Calculated properties

| crystal | space group | system | theory | remark | result |
|---|---|---|---|---|---|
| a-InGaZnO (In:Ga:Zn = 2:1:1) | - | In atom (with a share of the trapped electrons; neighbours O at 2.10, 2.18, 2.35 and 2.52 Å; nearest metal Ga at 2.77 Å; 2.86 Å from the defect) at interstitial H (charge -1; as a hydroxyl; nearest metals Ga at 2.4 Å, Zn at 2.6 Å, Ga at 2.6 Å, Ga at 2.6 Å and In at 2.9 Å) | LAK on r2SCAN geometries | such values missed their lab check, which had only other elements; a learned potential made the glass; the structure isn't a minimum in HSE06; metals trap two of the electrons, and in HSE06 such forms are almost never as stable as charge +1; includes a lasting rearrangement of the glass | ¹¹⁵In NQCC (C_Q) -411 MHz; electric field gradient asymmetry parameter 0.38 |
| isolated Cu adatom at an Ru-alloyed close-packed step edge on Cu(100) (Ru in alternate edge sites) | - | - | RPBE | the added element's arrangement is assumed | E_step − E_terrace (adatom at the lower step edge) -0.411 eV |
| H-precovered Si0.75Ge0.25(001)-(2×1), reaction site excepted, under −1.0% epitaxial strain to match Si | - | reaction SiH2Cl2(g) → SiH2Cl* + Cl* (dissociative adsorption; SiH2Cl goes to the Ge atom and Cl to the Si atom) at the two atoms of one dimer (bare Si and bare Ge), 2.36 nm² cell | transition-state theory on HSE06-D3(BJ)//r2SCAN+rVV10 | r2SCAN+rVV10 missed its lab check on barriers; a barrierless path may exist; one random arrangement of the alloy | log10 of the surface reaction rate constant in s⁻¹, starting from the adsorbed state, at 800 °C 11.1; log10 of the surface reaction rate constant in s⁻¹, starting from the adsorbed state, at 1000 °C 11.2 |
| gaseous HfCp2Cl⁺ | - | singlet, cation of: chlorobis(cyclopentadienyl)hafnium | ωB97X-D3(BJ) | - | stockholder (Hirshfeld) charge on Hf 0.71 e; Hirshfeld partial charge on each cyclopentadienyl group 0.23 e; stockholder (Hirshfeld) charge on Cl -0.17 e |
| F dopant at the O site of amorphous In-Ga-O with cation ratio In:Ga = 1:5 | - | at an O site originally bonded to Ga at 1.89 Å, Ga at 1.93 Å, Ga at 2.06 Å, Ga at 2.28 Å | HISS | a learned potential made the glass; not checked against measurements; one site in one model; includes a lasting rearrangement of the glass | trap depth E_c − E_t (+1/-1) -0.66 eV |
| 4H-SiC (P63mc) with N on 1.56% of the Si sites (7.6×10²⁰ cm⁻³) | - | periodic array of neutral dopants, site beside 4 C (quasi-cubic), at the undoped r2SCAN lattice, site symmetry m, no spin-orbit coupling | TASK on r2SCAN geometries | not checked against measurements; another form is close in energy, and other methods may prefer it | N character of the CBM 1.9 %; E_c(minority spin) − E_c(majority spin) 0.020 eV |
| amorphous In-Ga-Zn oxide (In:Ga:Zn = 10:1:1) | - | O atom (bonded to 3 In and 1 Zn at 1.96 to 2.18 Å), defect-free, quenched sample 1 | r2SCAN with semicore states | such values missed their lab check; a learned potential made the glass | ¹⁷O quadrupolar coupling constant C_Q 1.27 MHz |
| BH2F(ads) → BH2(ads) + F(ads) on the Mo(111) surface | - | - | rev-vdW-DF2 | - | breaking B-F bond distance at the TS 1.84 angstrom; transition-state imaginary-mode wavenumber with immobile slab atoms, sign dropped 310 1/cm; Bader charge on the adsorbate in the transition state (net) -1.09 e; ΔE_ZPE‡ for the forward reaction -0.03 eV |
| amorphous InGaZnO4 of low density (5.24 g/cm³) | - | O atom (of a hydroxyl; neighbours Zn at 1.91 Å (which has 4 O), Zn at 2.03 Å (4 O); H at 1.005 Å; 1.0 Å from the defect) at interstitial H (charge -1; as a hydroxyl; nearest metals Zn at 2.4 Å, Zn at 2.4 Å, Ga at 2.6 Å, In at 2.9 Å and In at 3.5 Å) | HSE06 on r2SCAN geometries | such values missed their lab check; a learned potential made the glass; it may ionize in a larger cell; metals trap two of the electrons, and in HSE06 such forms are almost never as stable as charge +1 | ¹⁷O quadrupolar coupling constant C_Q 4.82 MHz; electric field gradient asymmetry parameter 0.64 |
| amorphous-phase GeS2 | - | reaction Ge-S + H2O → Ge-OH + H-S of one molecule with one Ge-S bond, at one 2.14 Å bond picked for a low transition state and for a low product, with the attacked Ge bonded to 3 S, and the leaving S to 2 Ge at an angle of 100° to the bond | r2SCAN on r2SCAN+rVV10 geometries | not checked against measurements; a learned potential made the glass | energy of the pre-reaction complex relative to the gas-phase molecule and the bare glass -1.26 eV |
| Mg–V pair (neutral atoms, isolated) | - | lowest electronic state found, head-on collision, by centre-of-mass energy | scalar-relativistic CCSD(T) | not checked against measurements; less sure, as one determinant describes the pair poorly | classical turning point at 10 eV 1.485 angstrom |
| amorphous Al2O3 surface with an OH density of 7.2 nm⁻² | - | reaction Mo(MeCp)(CO)2(NO) → Mo(MeCp)(CO)(NO)* + CO (Mo(MeCp)(CO)2(NO) = dicarbonyl(methylcyclopentadienyl)(nitrosyl)molybdenum) at a full inhibitor layer of bis(dimethylamino)dimethylsilane (bound by SiMe2(NMe2)2 + H* → SiC4H12N* + C2H7N; 1.8 per nm²), 1.11 nm² cell, gas at 10 Pa | transition-state theory on HSE06-D3(BJ)//r2SCAN+rVV10 | not checked against measurements; an unconfirmed saddle; one patch of a glass that a learned potential made; the slab has a lower form; with estimated vibrations | log10 of the rate constant from the adsorbed state in s⁻¹ at 250 °C -8.7 |
| SiH2(NEt2)2 adsorbed on bare MgO(100) | - | coverage 0.57 per nm², intact | rev-vdW-DF2//r2SCAN+rVV10 | not checked against measurements | energy of adsorption, negative when adsorption is favorable -1.45 eV |
| isolated Mn atom on substrate-free single-layer h-BN with a 21.8° misorientation tilt boundary of pentagons and heptagons having homonuclear B-B bonds | - | - | HSE06+rVV10 on r2SCAN+rVV10 geometries | not checked against measurements; assumes that the spin changes freely | ΔE‡ for downward passage through the sheet, relative to the landing site on the upper face 3.10 eV; ΔE‡ for upward passage through the sheet, relative to the landing site on the lower face 2.98 eV |
| cubic Y2O3 | Ia-3, no. 206 | point defect Cu_Y, in its lowest form at each charge | DFT-HSE06 | not checked against measurements | relaxation volume at charge -2, Fermi level at the top of the valence band 5.8 Å³; relaxation volume for q = -2, E_F at the CBM -3.5 Å³; (dE_f/dε_∥)_min over orientations, (001) biaxial strain, tension positive, q = -2, E_F = E_VBM -74 meV/%; max. slope of formation energy vs. (001) biaxial tensile strain across orientational variants of the defect, q = -2, E_F = VBM -35 meV/%; rate of change of the formation energy with uniaxial-stress tensile strain along [110], q = -2, Fermi energy at the valence band edge, lowest value over orientations -44 meV/%; upper limit over orientations of the formation energy vs. tensile strain slope, uniaxial stress along [110], charge -2, Fermi energy at the valence band edge 10 meV/% |
| ZrO2 (polar orthorhombic, No. 29) doped with Al and Nb on 12.5% and 12.5% of the cation sites respectively | - | stress-free, one quasi-random Zr24Al4Nb4O64 cell | r2SCAN+rVV10 | - | effective CN of Al 5.4; mean bond length of aluminum atoms 1.927 angstrom; effective CN of Zr 6.3; mean bond length of zirconium atoms 2.123 angstrom; effective CN of Nb 5.8; mean bond length of niobium atoms 2.007 angstrom |